Q: What does r²SCAN+rVV10 give for Y-substituted polar orthorhombic Hf0.5Zr0.5O2 with Y on 6.25% of cation sites and 1.56% of the O sites vacant to compensate it ((111) film, εxx = εyy = -3%, single SQS cell (Hf15Zr15Y2O63))?
A: The average transverse effective charge Z*T of Y is 4.00 e, the average transverse effective charge Z*T of Hf is 5.21 e, the average transverse effective charge Z*T of Zr is 5.30 e and the average transverse effective charge Z*T of O is -2.63 e.

Task: estimate the r²SCAN+rVV10 result for P42/nmc tetragonal HfO2, Y on 6.25% of cation sites, compensating O vacancies on 1.56% of O sites (epitaxial constraint: polar phase (001), biaxial strain -2%, orientation of lowest energy for this phase, 1 SQS, Hf30Y2O63).
Answer: average transverse effective charge Z*T of Y 3.98 e, average transverse effective charge Z*T of Hf 5.26 e and average transverse effective charge Z*T of O -2.63 e